We ran ωB97M-V//ωB97X-D3(BJ) on the gas-phase ion-pair formation e⁻ + AsH2(NEtMe) → AsH2⁻ + NEtMe⁺ (rearranged) + e⁻ (remark: not checked against measurements) and found that its thermochemical threshold energy at 0 K is 6.21 eV. We ran B2GP-PLYP-D3(BJ)//ωB97X-D3(BJ) on the reaction C2H3F(g) + e⁻ → C2H3(g) + F⁻(g) (parent molecule: fluoroethylene) (remark: not checked against measurements) and found that its thermochemical threshold energy at 0 K is 1.90 eV. We ran CCSD(T)//ωB97X-D3(BJ) on the gas-phase dissociative ionization e⁻ + BH2Me → BHMe + H⁺ + 2 e⁻ (remark: not checked against measurements) and found that its thermochemical threshold energy at 0 K is 18.03 eV. When dissociative ionization of gaseous IrO by electron impact to give Ir + O⁺ + 2 e⁻ is calculated with CCSD(T)//ωB97X-D3(BJ) (remark: not checked against measurements; some of this molecule's thresholds have a large triples correction; includes a large, rough spin-orbit shift; a ground state's spin is unsure), the thermochemical threshold energy at 0 K is 18.13 eV. When the gas-phase dissociative ionization e⁻ + Si(vinyl)F2 → SiF2⁺ + C2H3 + 2 e⁻ is calculated with ωB97M-V//ωB97X-D3(BJ) (remark: not checked against measurements), the thermochemical threshold energy at 0 K is 12.71 eV. We ran PBE0-D3(BJ)//ωB97X-D3(BJ) on the dissociative (e,2e) reaction of gas-phase Zr(O)H2 leading to neutral ZrH2 and the O⁺ ion (remark: not checked against measurements) and found that its thermochemical threshold energy at 0 K is 21.50 eV. When the reaction Ta(O)H2(g) + e⁻ → TaH2(g) + O⁻(g) is calculated with B2GP-PLYP-D3(BJ)//ωB97X-D3(BJ) (remark: not checked against measurements; a ground state's spin is unsure), the thermochemical threshold energy at 0 K is 7.34 eV. We ran CCSD(T)//ωB97X-D3(BJ) on the electron-induced dipolar dissociation of gaseous SiH2(NH2)2 into H⁻ and SiH(NH2)2⁺ (remark: not checked against measurements) and found that its thermochemical threshold energy at 0 K is 9.10 eV. We ran ωB97M-V//ωB97X-D3(BJ) on the gas-phase dissociative electron attachment e⁻ + B(allyl)Cl2 → BCl2 + allyl⁻ (remark: not checked against measurements) and found that its thermochemical threshold energy at 0 K is 3.40 eV. We ran CCSD(T)//ωB97X-D3(BJ) on the reaction GeH2Cl(g) + e⁻ → GeHCl(g) + H⁻(g) (remark: not checked against measurements) and found that its thermochemical threshold energy at 0 K is 1.19 eV. We ran PBE0-D3(BJ)//ωB97X-D3(BJ) on the gas-phase dissociative electron attachment e⁻ + GeEt → Ge + C2H5⁻ (remark: not checked against measurements; an atom's spin-orbit lowering may be too small) and found that its thermochemical threshold energy at 0 K is 2.79 eV. When the gas-phase dissociative ionization e⁻ + nBuNH2 → NH2CH2CH2 + C2H5⁺ + 2 e⁻ (parent molecule: butylamine) is calculated with PBE0-D3(BJ)//ωB97X-D3(BJ), the thermochemical threshold energy at 0 K is 11.75 eV. When the gas-phase dissociative ionization e⁻ + AlMe(OSiMe3) → AlMe⁺ + OSiMe3 + 2 e⁻ is calculated with CCSD(T)//ωB97X-D3(BJ) (remark: not checked against measurements), the thermochemical threshold energy at 0 K is 12.12 eV. When the gas-phase dissociative electron attachment e⁻ + TiCp(NH2)2 → TiCp(NH2)⁻ + NH2 is calculated with r²SCAN-D4//ωB97X-D3(BJ) (remark: not checked against measurements; a ground state's spin is unsure), the thermochemical threshold energy at 0 K is 3.77 eV. When the gas-phase dissociative ionization e⁻ + ZrCp(OH)2 → ZrCp(OH)⁺ + OH + 2 e⁻ is calculated with r²SCAN-D4//ωB97X-D3(BJ) (remark: not checked against measurements), the thermochemical threshold energy at 0 K is 11.23 eV. We ran B2GP-PLYP-D3(BJ)//ωB97X-D3(BJ) on the gas-phase dissociative electron attachment e⁻ + Mo(CO)5(CNMe) → Mo(CO)4(CNMe)⁻ + CO (CNMe: methyl isocyanide) (remark: not checked against measurements) and found that its thermochemical threshold energy at 0 K is 0.29 eV. We ran PBE0-D3(BJ)//ωB97X-D3(BJ) on the gas-phase dissociative ionization e⁻ + MoCl2(NCMe)2 → MoCl(NCMe)2 + Cl⁺ + 2 e⁻ (NCMe: acetonitrile) (remark: not checked against measurements) and found that its thermochemical threshold energy at 0 K is 17.52 eV. When the gas-phase ion-pair formation e⁻ + GaH(OEt) → Ga(OEt)⁺ + H⁻ + e⁻ is calculated with CCSD(T)//ωB97X-D3(BJ) (remark: not checked against measurements), the thermochemical threshold energy at 0 K is 9.33 eV. We ran r²SCAN-D4//ωB97X-D3(BJ) on the gas-phase dissociative electron attachment e⁻ + TaCl4(NEtMe) → TaCl3(NEtMe) + Cl⁻ (remark: not checked against measurements) and found that its thermochemical threshold energy at 0 K is 0.31 eV. When the gas-phase dissociative electron attachment e⁻ + MoF3Cl → MoF2Cl⁻ + F is calculated with r²SCAN-D4//ωB97X-D3(BJ) (remark: not checked against measurements), the thermochemical threshold energy at 0 K is 3.18 eV. When the dissociative (e,2e) reaction of gas-phase ZrF(NH2) leading to neutral Zr(NH2) and the F⁺ ion is calculated with CCSD(T)//ωB97X-D3(BJ) (remark: not checked against measurements; a ground state's spin is unsure), the thermochemical threshold energy at 0 K is 23.86 eV. When the dissociative (e,2e) reaction of gas-phase ZnCl(NC4H8) leading to neutral Zn(NC4H8) and the Cl⁺ ion (ligand: pyrrolidino) is calculated with r²SCAN-D4//ωB97X-D3(BJ) (remark: not checked against measurements), the thermochemical threshold energy at 0 K is 17.53 eV. We ran PBE0-D3(BJ)//ωB97X-D3(BJ) on the gas-phase dissociative electron attachment e⁻ + V(iPr)Cl3 → V(iPr)Cl2 + Cl⁻ (remark: not checked against measurements) and found that its thermochemical threshold energy at 0 K is -0.13 eV. When the gas-phase ion-pair formation e⁻ + SiF3(OiPr) → SiF2(OiPr)⁺ + F⁻ + e⁻ is calculated with ωB97M-V//ωB97X-D3(BJ) (remark: not checked against measurements), the thermochemical threshold energy at 0 K is 11.18 eV. When the gas-phase dissociative ionization e⁻ + InH2(tBu) → InH2⁺ + tBu + 2 e⁻ is calculated with r²SCAN-D4//ωB97X-D3(BJ) (remark: not checked against measurements), the thermochemical threshold energy at 0 K is 8.68 eV. We ran B2GP-PLYP-D3(BJ)//ωB97X-D3(BJ) on the gas-phase dissociative ionization e⁻ + ClF4 → ClF3 + F⁺ + 2 e⁻ (remark: not checked against measurements) and found that its thermochemical threshold energy at 0 K is 17.83 eV. When the gas-phase ion-pair formation e⁻ + SiMe2(OH) → SiMe2⁺ + OH⁻ + e⁻ is calculated with B2GP-PLYP-D3(BJ)//ωB97X-D3(BJ) (remark: not checked against measurements), the thermochemical threshold energy at 0 K is 10.25 eV. When dissociative electron attachment to gas-phase Sn(SiCl3)Cl3 forming SiCl3⁻ and SnCl3 is calculated with B2GP-PLYP-D3(BJ)//ωB97X-D3(BJ) (remark: not checked against measurements), the thermochemical threshold energy at 0 K is -0.19 eV. When the electron-induced ion-pair dissociation of gaseous TiCl3(OCH2CF3) into the TiCl3⁻ anion and a rearranged OCH2CF3⁺ cation is calculated with r²SCAN-D4//ωB97X-D3(BJ) (remark: not checked against measurements), the thermochemical threshold energy at 0 K is 10.24 eV. When the gas-phase dissociative electron attachment e⁻ + Hf(NHMe)4 → Hf(NHMe)3⁻ + NHMe is calculated with B2GP-PLYP-D3(BJ)//ωB97X-D3(BJ) (remark: not checked against measurements), the thermochemical threshold energy at 0 K is 4.07 eV. We ran ωB97M-V//ωB97X-D3(BJ) on the dissociative (e,2e) reaction of gas-phase SiH2F2 leading to neutral SiH2F and the F⁺ ion (remark: not checked against measurements) and found that its thermochemical threshold energy at 0 K is 24.25 eV. We ran CCSD(T)//ωB97X-D3(BJ) on the electron-impact fragmentation of AlBr3(CO) gas into the anion AlBr3⁻ and the cation CO⁺ (remark: not checked against measurements) and found that its thermochemical threshold energy at 0 K is 12.92 eV.